Computed values

We ran DFT (r2SCAN) on a Si dangling bond (backed by two Si and one Ge) with As in place of the Si near the interface of SiO2 on Si0.5Ge0.5(001) strained to Si (Si₀.₅Ge₀.₅ side of interface 2, d = 0.8 Å) (remark: one site in one model; not checked against measurements) and found that its passivation reaction energy (negative if exothermic) exchanging atoms with grey As and Si (Fermi level at mid-gap of Si0.5Ge0.5) is -1.34 eV.